Simulation summary

* HBr adsorbed on bare NiAl(110), coverage 1.08 per nm², intact: r²SCAN+rVV10 (remark: this method missed its lab check; at best metastable, as a reacted form is lower in r2SCAN+rVV10) adsorption energy, defined as E(adsorbate/surface) − E(surface) − E(free adsorbate) -0.29 eV
* Ru(C2H5)Cp(CO)2 adsorbed on Ru(0001) precovered with 7.5 O per nm², 1.59 nm² cell: RPBE//rev-vdW-DF2 (remark: the same calculation in rev-vdW-DF2 missed its lab check on clean surfaces; an adsorbed state may be short-lived) energy of adsorption (negative = exothermic) 0.87 eV, change in adsorbate binding energy from the clean surface (positive = weakened, negative = strengthened) 1.21 eV
* octafluorocyclobutane adsorbed on bare monoclinic HfO2(-111), coverage 0.76 per nm², intact: ωB97M-V//r²SCAN+rVV10 (remark: not checked against measurements) adsorption energy, defined as E(adsorbate/surface) − E(surface) − E(free adsorbate) -0.67 eV
* SiMe3(OMe) adsorbed on amorphous SiO2 with 4.1 Si-CH3 per nm², coverage 0.69 per nm², intact: ωB97M-V//r²SCAN+rVV10 (remark: not checked against measurements; one small patch, and a learned potential made the glass) adsorption energy, defined as E(adsorbate/surface) − E(surface) − E(free adsorbate) -0.68 eV